Calculated properties

| compound | system | functional | remark | thermochemical threshold energy at 0 K [eV] |
|---|---|---|---|---|
| gas-phase dissociative ionization e⁻ + ZrCpF2 → ZrCpF⁺ + F + 2 e⁻ | - | CCSD(T)//ωB97X-D3(BJ) | not checked against measurements | 12.88 |
| gas-phase dissociative electron attachment e⁻ + SeMe(OSiMe3) → SeMe + OSiMe3⁻ | - | B2GP-PLYP-D3(BJ)//ωB97X-D3(BJ) | not checked against measurements | -0.13 |
| gas-phase dissociative ionization e⁻ + PhPO3H2 → C6H6O3P⁺ (SMILES [O]P(=O)(O)c1ccccc1) + H + 2 e⁻ | parent molecule: phenylphosphonic acid | CCSD(T)//ωB97X-D3(BJ) | not checked against measurements; a ground state's spin is unsure | 14.42 |
| the gas-phase dissociative ionization e⁻ + Zr(NHtBu)(OMe)3 → Zr(OMe)3⁺ + NHtBu + 2 e⁻ | - | PBE0-D3(BJ)//ωB97X-D3(BJ) | not checked against measurements | 9.74 |